In(001)/cubic GaN(100), lattice match 2; r2SCAN+rVV10; shortest interatomic distance across the interface: 2.20 Å; interface dipole: 0.146 eV
GeSe(100)/trigonal SiO₂(01-11); r2SCAN+rVV10; shortest interatomic distance across the interface: 1.84 Å
Al(100)/KI(100); r2SCAN+rVV10; shortest interatomic distance across the interface: 3.39 Å; interface dipole: 0.580 eV
Pt(110)/NaO(10-10); r2SCAN+rVV10; shortest interatomic distance across the interface: 1.93 Å; interface dipole: 2.37 eV
RuAl(110)/B₆P(10-11), lattice match 2; r2SCAN+rVV10; shortest interatomic distance across the interface: 2.20 Å; interface dipole: -0.893 eV
LiF(100)/Cu₃TaSe₄(100); r2SCAN+rVV10; shortest interatomic distance across the interface: 1.93 Å
V₃Sn(100)/InF₃(10-14); r2SCAN+rVV10; shortest interatomic distance across the interface: 1.89 Å; interface dipole: -2.71 eV
Zr₂Se(100)/Xe(111); r2SCAN+rVV10; shortest interatomic distance across the interface: 3.35 Å; interface dipole: 0.452 eV
Al(100)/FeBO₃(10-14); r2SCAN+rVV10; shortest interatomic distance across the interface: 1.80 Å; interface dipole: -1.48 eV
ScPtSb(110)/SiC(100) (F-43m), lattice match 2; r2SCAN+rVV10; shortest interatomic distance across the interface: 2.05 Å
Sr₃V₂O₈(0001)/SiO₂(101) (I-42d); r2SCAN+rVV10; shortest interatomic distance across the interface: 1.62 Å
K(110)/BeO(11-20); r2SCAN+rVV10; shortest interatomic distance across the interface: 3.01 Å; interface dipole: 0.471 eV
Fd-3m MgAl2O4(100) on Fd-3m ZnGa2O4(100), fit 2; r2SCAN+rVV10; shortest interatomic distance across the interface: 1.90 Å
Co₂FeAl(100)/MgH₂(100); r2SCAN+rVV10; shortest interatomic distance across the interface: 1.56 Å; interface dipole: 0.00739 eV
Zr₃Al₃C₅(0001)/SrSnO₃(010); r2SCAN+rVV10; shortest interatomic distance across the interface: 1.80 Å; interface dipole: -0.392 eV
Fm-3m VN(100) on Fm-3m CaS(100), fit 2; r2SCAN+rVV10; shortest interatomic distance across the interface: 2.51 Å; interface dipole: 0.550 eV